Compound & Space group & Case & Theory & max. displacement of host atoms [Å] \\
\hline
tetragonal Hf$_3$O$_8$Zr & No. 121 & neutral O-site vacancy (VO) (next to 1 Hf and 1 Zr), simulation box of 24 atoms & DFT (PBE) & 0.091 \\
ilmenite-type LiTaO3 & R-3 & neutral Li interstitial, 40-atom cell & DFT (PBE) & 0.345 \\
anti-Th3P4-type La$_4$Sb$_3$ & - & neutral B interstitial (B$_\text{i}$), simulation box of 28 atoms & DFT (PBEsol) & 0.276 \\
rhombohedral AsIn$_2$N & No. 160 & neutral H interstitial (H$_\text{i}$), 28-atom supercell, -2% in-plane biaxial strain, (0001)-oriented in the ordered crystal's frame & DFT (PBE) & 0.616 \\
SiGe & Pmma & neutral Li interstitial, 32-atom cell & DFT (PBE) & 0.088 \\
orthorhombic CaSi$_2$Zn$_2$ & No. 44 & neutral Si self-interstitial (Si$_\text{i}$), simulation box of 25 atoms & DFT (PBE) & 1.107 \\
hexagonal BGaS$_2$ & No. 187 & neutral Ga on the B site (GaB), simulation box of 32 atoms & rev-vdW-DF2 & 0.299 \\
monoclinic Pb$_4$S$_4$SnTe & No. 8 & neutral O interstitial (O$_\text{i}$), simulation box of 30 atoms & DFT (PBEsol) & 0.473 \\
monoclinic Al$_4$GaInN$_6$ & No. 8 & neutral Ga self-interstitial (Ga$_\text{i}$), simulation box of 24 atoms & r2SCAN meta-GGA & 1.161 \\
fcc Al & - & neutral C interstitial (C$_\text{i}$), simulation box of 36 atoms & r2SCAN meta-GGA & 0.066 \\
monoclinic Ge$_7$Si$_3$ & No. 8 & neutral Li interstitial (Li$_\text{i}$), simulation box of 30 atoms & DFT (PBEsol) & 0.104 \\
cubic Ge$_3$N$_4$ & No. 220 & neutral Cu interstitial (Cu$_\text{i}$), simulation box of 28 atoms & DFT (PBEsol) & 0.373 \\